Crystal & Symmetry & Case & Functional & Work function Φ [eV] \\
\hline
(110)-oriented WNi₃Zn₂ surface & P4/mmm & 5.6 Å film & DFT-HSE06 & 4.40 \\